CsAg$_{3}$Br$_{4}$ [Pm-3m, no. 221]; PET-OMAD-S (machine-learned potential) (remark: doubtful: the cell and its end members may not have kept one structure); ΔE$_{mix}$ vs. Fm-3m AgBr and Fm-3m CsBr: 269.2 meV/atom